DFT results

Q: What does DFT (r2SCAN) give for La3Ga2CrO9 (P212121)?
A: The compression modulus is 182 GPa.

Task: estimate the r2SCAN+rVV10 result for AcSCl (Pnma).
Answer: compression modulus 57 GPa

Q: What does r2SCAN+rVV10 give for BaCdS2 (Pnma)?
A: The compression modulus is 47 GPa.

Task: estimate the r2SCAN+rVV10 result for ordered ZnGe0.5Si0.5As2 (I-4).
Answer: compression modulus 76 GPa